{"compound": "Mg₄SrO₅", "space_group": "C2/m, No. 12", "method": "MACE-MPA-0 (machine-learned potential)", "cell volume per atom [Å^3/atom]": 11.6}
{"compound": "PbCdAsP", "space_group": "Cc, No. 9", "system": "(010) facet, 12.9 Å film", "method": "DFT-r2SCAN", "conduction band minimum below the vacuum level [eV]": 4.71}